DFT results

PET-MAD-S 1.6 (machine-learned potential) run on hexagonal sodium disulfide [P6₃/mmc] finished: energy relative to the P-62m structure = 662.0 meV/atom